| formula | symmetry | system | theory | adsorption energy of NH$_{3}$ at a cation site [eV] |
|---|---|---|---|---|
| Rb$_{2}$MgWO$_{2}$(AsO$_{4}$)$_{2}$ | P1 | (101) slab, on: cation | r2SCAN meta-GGA | -1.10 |